Ga$_{2}$O$_{3}$ with an amorphous structure, O atom (bonded to 3 Ga; 2.52 Å from the defect) at an O vacancy (charge +2; the missing O was bonded to 3 Ga; nearest metals Ga at 2.6 Å, Ga at 2.8 Å, Ga at 2.8 Å, Ga at 3.0 Å and Ga at 3.2 Å); r2SCAN meta-GGA (remark: such values missed their lab check; a learned potential made the glass); ¹⁷O quadrupole coupling constant (C_Q): 6.12 MHz; quadrupole asymmetry parameter η: 0.56